Simulation summary

| Compound | Space group | Case | Method | Remark | Result |
|---|---|---|---|---|---|
| hydroxylated monoclinic HfO2(-111), with 2.3 terminal OH and 2.3 bridging OH per nm² | - | C atom (bonded to H and 2 C; one of 5 alike) of intact adsorbed PhSH, coverage 0.76 per nm² | HSE06 ΔSCF on r²SCAN+rVV10 geometries | not checked against measurements | core-level C 1s binding-energy shift (relative to C bonded to H and 2 C in gaseous PhSH, 1.39 and 1.39 Å from its heavy neighbours) -0.61 eV |
| gaseous MoF5(NCO) | - | name: pentafluoro(isocyanato)molybdenum | ωB97M-V//ωB97X-D3(BJ) | - | E(cation, optimized) − E(cation, neutral geometry) -1.14 eV |
| free pair of neutral sodium and palladium atoms | - | lowest electronic state found, relative to the separated-atom limit | scalar-relativistic PBE0 | not checked against measurements | interaction energy at a separation of 1.1 Å 53.66 eV; interaction energy at a separation of 1.2 Å 33.86 eV; interaction energy at a separation of 1.3 Å 21.30 eV; interaction energy at a separation of 1.4 Å 13.43 eV; interaction energy at a separation of 1.5 Å 8.463 eV; interaction energy at a separation of 1.6 Å 5.288 eV |
| PF3 on Al/Ni-terminated NiAl(110) in the presence of preadsorbed Al(CH3) (4.9 × 10¹⁴ cm⁻²) | - | in-plane cell area 1.64 nm² | optB88-vdW//rev-vdW-DF2 | the same calculation in rev-vdW-DF2 missed its lab check on clean surfaces; the clean surface's cell may differ in width | coverage-induced change in adsorption energy from the clean surface (positive if weaker) -0.11 eV |
| Mn_6 on clean distorted-cubic TaN(100) | - | unreacted with the surface | r²SCAN+rVV10 | this method missed its lab check; a larger cell may hold a lower, longer shape; rests on an intact structure that is metastable against reacting with the surface; the slab's magnetism may be an artefact; a soft, vacancy-free slab, unlike the real crystal | energy of the heaped or upright form less the flat-lying form 0.58 eV |
| alpha-Al2O3 | R-3c | La on Al's site next to interstitial H, charge -1, C1 symmetry, local vibrational mode: the 2nd highest of 3 | HSE06 at r²SCAN's lattice | - | harmonic wavenumber for a supercell of 80 lattice sites with single-k-point sampling 1426 1/cm |
| Rh self-diffusion in bulk fcc Rh | - | - | RPBE | the same calculation in r2SCAN missed its lab check | migration barrier of the Rh vacancy 1.74 eV; migration barrier of the Rh self-interstitial 0.20 eV |
| amorphous In-Ga-Zn oxide (In:Ga:Zn = 5:1:3) | - | O atom (bonded to 2 In and 1 Ga at 1.85 to 2.12 Å), defect-free, quenched sample 4 | LAK on r²SCAN geometries | such values missed their lab check; a learned potential made the glass | C_Q(¹⁷O) 5.50 MHz |